Computed values

[hybrid DFT (HSE06)] orthorhombic Rb₂Li₂TeSe (Imma): volume = 29.7 Å³/atom
[MACE-MPA-0+D3(BJ) (machine-learned potential)] Y4AlGa3O12 (P-1): bulk modulus = 191 GPa